DFT results

crystal, space group, method, result
K3MgIn3Cl8, R-3m, r2SCAN+rVV10, number of electrons in occupied 3p states per K atom 6.0; occupied K 3p band centre relative to the VBM -12.52 eV; number of electrons in occupied 5s states per In atom 1.9; occupied In 5s band centre relative to the VBM -1.96 eV; number of electrons in occupied 5p states per In atom 0.7; number of electrons in occupied 3p states per Cl atom 5.7
La2Rh6As3, P-62m, DFT (r2SCAN), number of electrons in occupied 4s states per As atom 1.5; As 4s-band center vs. EF (occupied states) -12.02 eV; number of electrons in occupied 4p states per As atom 3.5; As 4p-band center vs. EF (occupied states) -4.39 eV
Sr2LaTaO6, P21/c, DFT (r2SCAN), number of electrons in occupied 2p states per O atom 5.0; occupied O 2p band centre relative to the VBM -1.54 eV
La12Ni6Sb, Im-3, DFT (r2SCAN), number of electrons in occupied 5s states per Sb atom 1.6; Sb 5s-band center vs. EF (occupied states) -9.41 eV; number of electrons in occupied 5p states per Sb atom 3.8; Sb 5p-band center vs. EF (occupied states) -2.69 eV
Na2Si2Se5, Cmcm, r2SCAN+rVV10, number of electrons in occupied 3p states per Si atom 2.3; number of electrons in occupied 4p states per Se atom 4.6; occupied Se 4p band centre relative to the VBM -1.92 eV
Ca3AlSi3, C2/m, DFT (r2SCAN), number of electrons in occupied 3p states per Al atom 2.3; Al 3p-band center vs. EF (occupied states) -4.22 eV; number of electrons in occupied 3p states per Si atom 3.6; Si 3p-band center vs. EF (occupied states) -2.72 eV
Na2Pb3I8, C2/m, r2SCAN+rVV10, number of electrons in occupied 6s states per Pb atom 2.0; occupied Pb 6s band centre relative to the VBM -6.75 eV; number of electrons in occupied 6p states per Pb atom 1.6; number of electrons in occupied 5p states per I atom 5.4; occupied I 5p band centre relative to the VBM -1.33 eV
half-Heusler VCoSb, -, DFT (r2SCAN), number of electrons in occupied 3d states per V atom 3.9; V 3d-band center vs. EF (occupied states) -2.11 eV; number of electrons in occupied 3d states per Co atom 8.0; Co 3d-band center vs. EF (occupied states) -2.53 eV; number of electrons in occupied 5s states per Sb atom 1.6; Sb 5s-band center vs. EF (occupied states) -10.83 eV
C14H26N2O8, C2, r2SCAN+rVV10, number of electrons in occupied 2p states per C atom 2.7; occupied C 2p band centre relative to the VBM -4.16 eV; number of electrons in occupied 1s states per H atom 0.6; occupied H 1s band centre relative to the VBM -4.94 eV; number of electrons in occupied 2p states per O atom 4.7; occupied O 2p band centre relative to the VBM -2.90 eV
CsScGeTe3, P21/m, r2SCAN+rVV10, number of electrons in occupied 5p states per Cs atom 6.0; occupied Cs 5p band centre relative to the VBM -9.04 eV; number of electrons in occupied 3d states per Sc atom 1.7; occupied Sc 3d band centre relative to the VBM -2.09 eV; number of electrons in occupied 4s states per Ge atom 1.7; occupied Ge 4s band centre relative to the VBM -7.72 eV
Hf2ON2, P1, DFT (r2SCAN), number of electrons in occupied 5d states per Hf atom 1.9; occupied Hf 5d band centre relative to the VBM -3.49 eV; number of electrons in occupied 2p states per O atom 5.0; occupied O 2p band centre relative to the VBM -4.24 eV; number of electrons in occupied 2p states per N atom 4.2; occupied N 2p band centre relative to the VBM -2.35 eV
La3Ru2Si4, C2/m, DFT (r2SCAN), number of electrons in occupied 3p states per Si atom 2.7; Si 3p-band center vs. EF (occupied states) -2.75 eV
Na2AgCuCl4, Pmn21, r2SCAN+rVV10, number of electrons in occupied 4d states per Ag atom 9.9; occupied Ag 4d band centre relative to the VBM -3.11 eV; number of electrons in occupied 3d states per Cu atom 9.8; occupied Cu 3d band centre relative to the VBM -0.60 eV; number of electrons in occupied 3p states per Cl atom 5.7; occupied Cl 3p band centre relative to the VBM -4.05 eV
Sr2GaSn, P21/m, DFT (r2SCAN), number of electrons in occupied 4s states per Ga atom 1.5; Ga 4s-band center vs. EF (occupied states) -5.62 eV; number of electrons in occupied 4p states per Ga atom 2.8; Ga 4p-band center vs. EF (occupied states) -1.32 eV; number of electrons in occupied 5s states per Sn atom 1.5; Sn 5s-band center vs. EF (occupied states) -6.97 eV
Sr2P2TeO9, P-1, DFT (r2SCAN), number of electrons in occupied 3p states per P atom 1.1; occupied P 3p band centre relative to the VBM -4.82 eV; number of electrons in occupied 5s states per Te atom 1.5; occupied Te 5s band centre relative to the VBM -8.46 eV; number of electrons in occupied 5p states per Te atom 1.8; occupied Te 5p band centre relative to the VBM -4.83 eV
RbNi2F6, Fd-3m, r2SCAN+U, number of electrons in occupied 4p states per Rb atom 6.0; Rb 4p-band center vs. EF (occupied states) -8.62 eV; number of electrons in occupied 3d states per Ni atom 8.0; Ni 3d-band center vs. EF (occupied states) -2.66 eV; number of electrons in occupied 2p states per F atom 5.7; F 2p-band center vs. EF (occupied states) -3.39 eV
PbCo2(HPO4)(PO4)(OH)·H2O, P21/m, r2SCAN+U, number of electrons in occupied 6s states per Pb atom 1.9; occupied Pb 6s band centre relative to the VBM -5.59 eV; number of electrons in occupied 6p states per Pb atom 0.8; occupied Pb 6p band centre relative to the VBM -4.22 eV; number of electrons in occupied 3d states per Co atom 7.2; occupied Co 3d band centre relative to the VBM -2.28 eV
Ca4ZnAl, P4/mmm, DFT (r2SCAN), number of electrons in occupied 3d states per Zn atom 10; Zn 3d-band center vs. EF (occupied states) -7.13 eV; number of electrons in occupied 3p states per Al atom 3.1; Al 3p-band center vs. EF (occupied states) -1.35 eV
C6H4Br2S, P21/c, r2SCAN+rVV10, number of electrons in occupied 2p states per C atom 3.1; number of electrons in occupied 1s states per H atom 0.7; occupied H 1s band centre relative to the VBM -6.49 eV; number of electrons in occupied 3p states per S atom 3.9; occupied S 3p band centre relative to the VBM -3.80 eV; number of electrons in occupied 4p states per Br atom 5.0
LaNiGa, Pnma, DFT (r2SCAN), number of electrons in occupied 4s states per Ga atom 1.2; Ga 4s-band center vs. EF (occupied states) -6.43 eV; number of electrons in occupied 4p states per Ga atom 2.2; Ga 4p-band center vs. EF (occupied states) -2.21 eV
Pd2AuSn2, P-3m1, DFT (r2SCAN), number of electrons in occupied 5p states per Sn atom 2.5; Sn 5p-band center vs. EF (occupied states) -3.58 eV
CrSbSe2, R-3m, DFT (r2SCAN), number of electrons in occupied 4p states per Se atom 4.6; Se 4p-band center vs. EF (occupied states) -3.30 eV
Ba6AsP2, C2/m, r2SCAN+rVV10, number of electrons in occupied 5p states per Ba atom 6.0; Ba 5p-band center vs. EF (occupied states) -14.12 eV; number of electrons in occupied 4s states per As atom 1.8; As 4s-band center vs. EF (occupied states) -9.60 eV; number of electrons in occupied 4p states per As atom 5.0; As 4p-band center vs. EF (occupied states) -1.69 eV
Cs2TiSe2S, P-1, r2SCAN+rVV10, number of electrons in occupied 5p states per Cs atom 6.0; occupied Cs 5p band centre relative to the VBM -7.58 eV; number of electrons in occupied 3d states per Ti atom 2.7; occupied Ti 3d band centre relative to the VBM -1.72 eV; number of electrons in occupied 4p states per Se atom 4.9; occupied Se 4p band centre relative to the VBM -0.96 eV